Calculations on WC-type tantalum mononitride with TASK (remark: not checked against measurements) yield a SF, summed over both spins of 1.15 Å⁻², an average Fermi velocity of 4.88 ×10⁵ m/s and a density of states at the Fermi level of 0.0231 states/(eV atom).

Calculations on the reaction Si-CH3 + HCl → Si-Cl + CH4 of one molecule with one Si-CH3 bond in porous organosilicate glass (SiCOH) with a CH3:Si ratio of 2:3 (Si27C18O45H54 model) (at one 1.84 Å Si–C linkage selected for a low-energy final state, target Si bonded to 3 O and 1 C, leaving C to 3 H and 1 Si, with Si–C–X angles of 110°, 111° and 111°) with rev-vdW-DF2 on r2SCAN+rVV10 geometries (remark: the same calculation in r2SCAN+rVV10 missed its lab check on reaction energies; the glass is a bond-switching model) yield a ΔE_rxn (vs. free molecule + empty glass, by-product removed to the gas phase, negative = favourable) of -1.00 eV.

With optB88-vdW//rev-vdW-DF2, we obtain for breakdown of CH3C(O)2CHC(C)O already adsorbed on ruthenium (10-11) into CH3C(CH)(O)O* and CCO* (remark: not checked against measurements) a surface reaction energy ΔE, each adsorbate in its own cell of -0.14 eV.

With r2SCAN-D4//ωB97X-D3(BJ), we obtain for the gas-phase dissociative ionization e⁻ + BF(OH2) → B(OH2) + F⁺ + 2 e⁻ (remark: not checked against measurements; the neutral has a lower form) a thermodynamic energy threshold E_thr at 0 K of 24.94 eV.

With binary-encounter-Bethe (BEB) theory on Hartree-Fock orbitals with an ωB97M-V threshold, we obtain for gaseous SO2Cl (name: chlorodioxosulfur) (remark: not checked against measurements) a Maxwellian-averaged ionization rate coefficient at an electron temperature of 2 eV of 5.5e-17 m³/s, a Maxwellian-averaged ionization rate coefficient at an electron temperature of 3 eV of 6.6e-16 m³/s, a Maxwellian-averaged ionization rate coefficient at an electron temperature of 5 eV of 5.9e-15 m³/s and a Maxwellian-averaged ionization rate coefficient at an electron temperature of 10 eV of 4e-14 m³/s.

Calculations on the gas-phase ion-pair formation e⁻ + Ru(allyl)I → Ru(allyl)⁺ + I⁻ + e⁻ with r2SCAN-D4//ωB97X-D3(BJ) (remark: not checked against measurements) yield a thermodynamic energy threshold E_thr at 0 K of 6.72 eV.

Calculations on a Ga atom (bonded to 4 O; 3.00 Å from the defect) at an O vacancy (charge +2; the missing O was bonded to 1 In, 1 Ga and 1 Zn; nearest metals In at 2.4 Å, Zn at 2.5 Å, Ga at 3.0 Å, Ga at 3.4 Å and Zn at 3.8 Å) in a-InGaZnO4 at a low density of 4.75 g/cm³ with HSE06 on r2SCAN geometries (remark: such values missed their lab check; a learned potential made the glass; includes a lasting rearrangement of the glass) yield a ⁷¹Ga QCC (C_Q) of -9.0 MHz.

Calculations on In2O3 (Ia-3) with Sb on 6.25% of the In sites (1.9×10²¹ cm⁻³) (periodic array of neutral dopants, site beside 6 O, at the undoped r2SCAN lattice, no spin-orbit coupling) with LAK on r2SCAN geometries (remark: not checked against measurements) yield a change in VBM energy due to doping, with the host atom cores as reference of -0.069 eV, a fraction of spectral weight preserved at the valence band edge of 95 % and a Sb contribution to the valence band maximum of 0.3 %.

Calculations on O vacancy near the amorphous Al2O3/amorphous InGaZn4O7 interface (1.4 Å into the amorphous InGaZn4O7 from interface 2, total charge 0, reaction: the O vacancy + H2 → 2 H on its cations) with r2SCAN + transition-state theory with a kT/h prefactor (remark: one path at one site in one model; not checked against measurements) yield a log10(k_rev/s⁻¹) with zero-point energy correction at 125 °C of -2.0 and a log10(k_rev/s⁻¹) with zero-point energy correction at 400 °C of 4.3.

With HSE06 on r2SCAN geometries, we obtain for an O atom (bonded to 2 In and 1 Ga; 3.91 Å from the defect) at interstitial H (charge +1; as a hydroxyl; nearest metals Ga at 2.4 Å, In at 2.7 Å, In at 2.8 Å, Ga at 3.1 Å and Ga at 3.3 Å) in amorphous InGaO_x (In/Ga = 1/1) (remark: such values missed their lab check; a learned potential made the glass) a C_Q(¹⁷O) of 5.16 MHz.

With rev-vdW-DF2, we obtain for O/Al3Ta(110) adlayer system with atomic O on the Al termination (surface cell area 1.4 nm²) (remark: the surface itself rearranges; at best metastable in rev-vdW-DF2; may be far too high, as forms that rebuild the surface were set aside) a work function at an adsorbate density of 22.2 nm⁻² of 6.31 eV.

With r2SCAN+rVV10//rev-vdW-DF2, we obtain for CH2CHCHC_ads on iridium (111) (remark: the same calculation in rev-vdW-DF2 missed its lab check) a formation energy ΔEf with respect to gaseous CH4 and H2 of 3.33 eV.

With r2SCAN-D4//PBE0-D3(BJ), we obtain for the gas-phase reaction cyclo[C(CH(CH3)2)CH2CH2C(CH3)CHCH] → cyclo[C(C(CH3)2)CH2CHC(CH3)CHCH] + H2 (remark: not checked against measurements) a 298 K enthalpy of reaction of 97.8 kJ mol⁻¹.

Calculations on the reaction CH2NH* → CH2* + NH* on Si/Ti-terminated C54-TiSi2(131) (axes a < b < c) with harmonic transition-state theory on r2SCAN+rVV10//rev-vdW-DF2 (remark: the same calculation in rev-vdW-DF2 missed its lab check on barriers) yield a log10 of the forward rate coefficient in s⁻¹ at 200 °C of 2.1, a log10 of the forward rate coefficient in s⁻¹ at 300 °C of 4.2, a log10 of the forward rate coefficient in s⁻¹ at 400 °C of 5.7, a log10 of the reverse rate constant in s⁻¹ at 300 °C, per site at unit coverages of -7.6 and a log10 of the reaction probability per gas-surface collision at 300 °C of 0.0.

With LDA, we obtain for polar orthorhombic (Pca21) ZrO2 with Ca on 3.12% of the cation sites and Mo on 3.12% of the cation sites (stress-free, one quasi-random Zr30CaMoO64 cell, uniform polarization reversal with the polar and spacer layers swapping roles) (remark: not checked against measurements) an energy barrier for polarization reversal of 29.7 meV per formula unit, a relative energy of the reversed state (initial state = 0, dopants not redistributed) of 0.0 meV per formula unit and a half of the polarisation reversal 2P_s along the c-axis of 55.9 μC/cm2.

With r2SCAN+rVV10, we obtain for a vacuum-separated HfO2 (010) slab containing 6 cation planes and constructed from the antipolar orthorhombic structure (space group Pbca) (indexed with a = 10.0 Å, b = 5.2 Å, c = 5.0 Å, clean slab biaxially strained by -3%) (remark: not checked against measurements) an average Bader charge per cation in cation layer 1 from each surface, both sides averaged of 2.56 e, an average Bader charge per cation in cation layer 2 from each surface, both sides averaged of 2.64 e and an average Bader charge per cation in cation layer 3 from each surface, both sides averaged of 2.65 e.